Compound	System	Theory	Remark	Shift of the vacuum level from the unmodified surface (against the potential deep in the slab) [eV]
initially clean m-ZrO2(-111) with substitutional S_O at an areal density of 5.3 nm⁻²	1.33 nm² supercell	HSE06//r2SCAN+rVV10	-	1.41
Si(100)(2×1)-H (one H atop each dimer atom) with 1.7 Br per nm² substituted for H	1.18 nm² supercell	r2SCAN+rVV10	this method missed its lab check on level shifts	0.39